Mg3S2Se [Immm, No. 71], (1 0 0) surface, d_slab = 5.6 Å / r2SCAN+SOC / VBM depth below vacuum: 4.83 eV
Ti4Co7Ge6 [Im-3m], Ga substituting for Ge, 1 in 12 / PBEsol / substitutional energy: 0.24 eV
L12 Fe3Ga, In incorporated on the Ga sublattice (In_Ga), 1 of 8 replaced / r2SCAN / unit-cell parameter a: 3.664 Å / average bond length at the dopant site (12 nearest neighbors): 2.649 Å / volume change per atom: 1.824 %
CaRb2S2Se2Zn2 [Cm, No. 8] / r2SCAN / electron band mass: 0.28 m0
I3K2Rb [Immm, No. 71], (0 1 0) surface, d_slab = 10.7 Å / PBEsol / VBM depth below vacuum: 5.66 eV
ringwoodite (magnesium orthosilicate), In incorporated on the Mg sublattice (In_Mg), 1 of 16 replaced / HSE06 / calculated largest spacing between adjacent energy levels near the Fermi level: 4.483 eV / calculated HOMO-LUMO gap: 0.694 eV / total spin magnetic moment of the cell: 1 Bohr magnetons / maximum spin magnetic moment on a single atom: 0.231 Bohr magnetons; vs lab value: undoped Mg2SiO4 (forsterite, Pnma): band gap 8.4 eV (single crystal)
Mo2Pd2TiV [Imma, No. 74] / LDA (remark: doubtful: it includes the strain energy of another functional's geometry) / ΔHf: -0.28 eV per atom
Pb2CdS3 [Imm2], (100) surface, 6.3 Å film / r2SCAN / calculated Eg: 0.00 eV
GaN4PZn2 [Pmn2_1, No. 31] / LDA (remark: doubtful: it includes the strain energy of another functional's geometry) / ΔHf: -0.90 eV per atom
Ag2CuMg4 [R-3m, No. 166], Sn incorporated on the Mg sublattice (Sn_Mg) (11-fold site), 1 of 16 replaced / LDA / density of states within about 0.4 eV of the Fermi energy: 0.320 states/eV per atom
AlAs5B2Ga2 [Cm, No. 8], (0 1 0) surface, d_slab = 7.4 Å / HSE06 / calculated lowest direct band-gap energy E_dir: 1.488 eV
Rb2NaLiTe2 [P-4m2] / DD-r2SCANH / calculated Eg: 3.78 eV